Computed values

Compound	Symmetry	Case	Theory	Result
CuZrP2	P4/nmm	-	BLYP	electronic DOS in a window of about ±0.2 eV centered on the Fermi energy 0.331 states/eV per atom
Ti2InN	R3m	(11-20) surface, 9.1 Å film	r2SCAN+SOC	electronic DOS in a window of about ±0.2 eV centered on the Fermi energy 0.573 states/eV per atom
Mg6AuGa	-	(100) thin film, about 7 Å thick ({110} on the underlying tetragonal axes), with Li for the outermost Mg	HSE06 hybrid DFT	electronic DOS in a window of about ±0.2 eV centered on the Fermi energy 0.362 states/eV per atom
Y2Sb (100)	I4/mmm	8.7 Å film	r2SCAN+D3(BJ)-ATM+SOC	electronic DOS in a window of about ±0.2 eV centered on the Fermi energy 1.336 states/eV per atom
Pt7Ni2	P-31m	-	HSE06 hybrid DFT	electronic DOS in a window of about ±0.2 eV centered on the Fermi energy 0.455 states/eV per atom; spin polarization near the Fermi level -10.12 %; largest on-site spin moment 1.475 μB
RbO3 (010)	P21/c	8.5 Å film	DFT (PBEsol)	electronic DOS in a window of about ±0.2 eV centered on the Fermi energy 0.697 states/eV per atom
Zr2TaSe5Te	Cm	-	rVV10	electronic DOS in a window of about ±0.2 eV centered on the Fermi energy 0.422 states/eV per atom
CoPd2	Immm	(110) surface, 10.9 Å film	r2SCAN meta-GGA	electronic DOS in a window of about ±0.2 eV centered on the Fermi energy 0.703 states/eV per atom; spin polarization near the Fermi level -56.51 %; largest on-site spin moment 2.284 μB
Ti2MoSb	P4/mmm	(110) surface, 9.6 Å film	optB88-vdW	electronic DOS in a window of about ±0.2 eV centered on the Fermi energy 0.902 states/eV per atom
Ti2RhNiSb2	R3m	-	r2SCAN meta-GGA	electronic DOS in a window of about ±0.2 eV centered on the Fermi energy 0.774 states/eV per atom
LaCoGeN (100)	P4/nmm	3.8 Å film	r2SCAN meta-GGA	electronic DOS in a window of about ±0.2 eV centered on the Fermi energy 0.336 states/eV per atom; spin polarization near the Fermi level -0.05 %; largest on-site spin moment 1.401 μB
AgCu2Al2 (100)	P4/mbm	10.7 Å film	HSE06 hybrid DFT	electronic DOS in a window of about ±0.2 eV centered on the Fermi energy 0.150 states/eV per atom